PET-OMAD-S (machine-learned potential) gives tetragonal lutetium nickel borocarbide (I4/mmm) (+1.2% biaxial strain in the (110) plane) a strain energy per atom of 3.644 meV atom⁻¹ and an average in-plane normal stress (+ tensile, − compressive) of 4.710 GPa.